Computed values

Calculations on pyrochlore O7Ti2Tm2 with r2SCAN yield a √⟨u²⟩ per Cartesian component for Tm at 298 K of 0.119 Å, a √⟨u²⟩ per Cartesian component for Ti at 298 K of 0.096 Å and a √⟨u²⟩ per Cartesian component for O at 298 K of 0.078 Å.

With HSE06, we obtain for trigonal HfMo2O8 (No. 164) an optical permittivity ε_opt of 3.54, a refractive index (RI) of 1.88, a double refraction of 0.119, a sub-bandgap reflectance of 0.094 and a high-frequency polarizability α_∞ of 18.5 Å³ per formula unit.

With r2SCAN, we obtain for Cs2SnAs2O6 (P-3m1) (at 600 K) a phononic part of the thermal conductivity of 1.3 W/(m·K), a k_L (no isotope scattering) of 1.3 W/(m·K), a phonon thermal conductivity for a grain size of 100 nm of 1.2 W/(m·K), a lattice heat diffusivity of 0.61 mm²/s, a heat capacity at constant volume (C_v) of 2.12 MJ/(m³ K) and a mode-heat-capacity-weighted average anharmonic linewidth as a percentage of frequency of 5.4.

With r2SCAN, we obtain for Ag2ZnF8 (P21/c) an optical permittivity ε_opt of 3.53, a lattice contribution to the static dielectric constant of 2.64, a refractive index (RI) of 1.88, a double refraction of 0.505, a sub-bandgap reflectance of 0.093 and a high-frequency polarizability α_∞ of 16.1 Å³ per formula unit.

With r2SCAN, we obtain for orthorhombic CdK2Sn (No. 63) (calculated at 300 K) a phononic part of the thermal conductivity of 0.77 W/(m·K), a k_L (no isotope scattering) of 0.77 W/(m·K), a phonon thermal conductivity for a grain size of 100 nm of 0.62 W/(m·K), a lattice heat diffusivity of 0.71 mm²/s, a heat capacity at constant volume (C_v) of 1.08 MJ/(m³ K) and a mode-heat-capacity-weighted average anharmonic linewidth as a percentage of frequency of 3.7.

Calculations on InLiO6Si2 pyroxene with r2SCAN yield an α_e of 1.98, a binding energy of the electron polaron of 154 meV, a polaron-renormalized electron effective mass of 0.69 mₑ, an α_h of 6.33 and a ⟨ħω_LO⟩ of 75 meV.

With r2SCAN, we obtain for cubic F6GaTa (No. 225) a formation energy per atom of -3.04 eV/atom.

Calculations on holes in CaO3Si-walstromite with r2SCAN with spin–orbit coupling yield a Seebeck coefficient α for a doping density of 1e+18/cm³ at 900 K of 770 uV/K, a Seebeck coefficient α for a doping density of 1e+19/cm³ at 900 K of 571 uV/K, a Seebeck coefficient α for a doping density of 1e+20/cm³ at 900 K of 372 uV/K and a Seebeck coefficient α for a doping density of 1e+21/cm³ at 900 K of 169 uV/K.

Calculations on orthorhombic CaPSbSrZn (No. 36) (calculated at 600 K) with r2SCAN+rVV10 yield a median phonon group velocity (heat-carrying modes, minimum-κ direction) of 1.9 km s⁻¹ and a median relaxation time τ of the heat carriers in the most thermally resistive direction of 9.8 ps.

With r2SCAN, we obtain for orthorhombic Ag2CaGeS4 (No. 23) a ⟨ħω_LO⟩ of 24 meV.

With HSE06 with spin–orbit coupling, we obtain for electrons in the conduction band of rhombohedral I3Y (No. 148) a Seebeck coefficient α for a doping density of 1e+18/cm³ at 900 K of -786 uV/K, a Seebeck coefficient α for a doping density of 1e+19/cm³ at 900 K of -587 uV/K, a Seebeck coefficient α for a doping density of 1e+20/cm³ at 900 K of -388 uV/K and a Seebeck coefficient α for a doping density of 1e+21/cm³ at 900 K of -189 uV/K.

With r2SCAN, we obtain for Fe2P-type GePd2 a ħω_p of 4.9 eV, a ⟨v_F²⟩^(1/2) of 0.82 ×10⁶ m/s, a density of states at the Fermi level for both spins of 0.21 per eV per atom, an electron-phonon coupling strength of 0.31, an electron–phonon transport coupling constant λ_tr of 0.35 and a phonon energy ħω where cumulative λ_tr(ω) reaches λ_tr/2 of 8.9 meV.